gaseous AlCl2(NCO), name: dichloro(isocyanato)aluminium by binary-encounter-Bethe (BEB) theory on G0W0 levels//ωB97X-D3(BJ) (remark: not checked against measurements) → total ionization cross section at an incident electron energy of 12 eV 0.0302 Å², total ionization cross section at an incident electron energy of 15 eV 1.25 Å², total ionization cross section at an incident electron energy of 20 eV 4.29 Å², total ionization cross section at an incident electron energy of 30 eV 8.70 Å², total ionization cross section at an incident electron energy of 50 eV 12.4 Å², total ionization cross section at an incident electron energy of 70 eV 13.3 Å²
Si2Cl6* → SiCl2SiCl3* + Cl* step on Si-terminated C54-TiSi2(111) at an Cl precoverage of 8.8 nm⁻², 1.36 nm² surface supercell by optB88-vdW//rev-vdW-DF2 (remark: the same calculation in rev-vdW-DF2 missed its lab check on clean surfaces' barriers; the layer has a lower arrangement that the search missed; the surface itself rearranges; counts from the reactant's rearranged layer; the search may have missed a lower arrangement of the layer; may include a further rebuilding of the surface; it binds differently on the clean surface) → difference in gas-referenced transition-state energy between the covered and clean surfaces (covered − clean) 1.45 eV